BrCl₄Na₅(110) surface (C2/m, monoclinic), 3.8 Å film by hybrid DFT (HSE06) => theoretical band-gap energy 5.32 eV